Calculated properties

crystal  space group  functional  mixing energy relative to CdSiP$_2$ and CdSiAs$_2$ in the I$\bar{4}$2d structure [meV per atom]
CdSiAsP  I2$_1$2$_1$2$_1$  PET-OMAD-S (machine-learned potential)  5.331